## HfTa4W5 (P4/mmm)
DFT (PBEsol) results
remark: doubtful: two programs disagree under PBEsol
589 nm refractive index: 2.737
extinction coefficient κ (λ = 589 nm): 2.953
extinction coefficient κ (λ = 193 nm): 3.378

## beta-Nb2C (P-31m)
AM05 results
computed bandgap energy: 0.00 eV
experiment: NbC0.5 (alloy, orthorhombic): band gap = 0 eV (a metal, no gap)

## rhombohedral CaLa₂SnO₆ (R3̄, rhombohedral)
DFT (r2SCAN) results
V/N: 14.5 Å³ per atom

## Si2SSe3 (C2/m), C2/m order with 0% unlike pairs
PET-MAD-S 1.6+D3(BJ) (machine-learned potential) results
enthalpy of formation: -0.58 eV per atom